VCrAl [P3m1], (11-20) facet | r²SCAN | work function φ: 4.7 eV
HfFeGaH [P4/nmm], (102) facet | PBEsol | work function φ: 4.2 eV
LiFeAs [P4/nmm], (001) surface | PBEsol | work function φ: 3.0 eV
Ti3BO [Pnma], (001) facet | PBEsol | work function φ: 3.0 eV
Re3Si [R-3c], (02-21) facet | PBEsol | work function φ: 4.9 eV
Sc2V5Co6Sn2Sb5 [I-4m2], (001) surface | r²SCAN | work function φ: 3.0 eV
Mn18Be8AlSi27 [P4mm], (110) facet, spin polarization neglected | r²SCAN | work function φ: 4.5 eV
YCuAu2 [Pmmn], (001) facet | r²SCAN+rVV10 | work function φ: 4.2 eV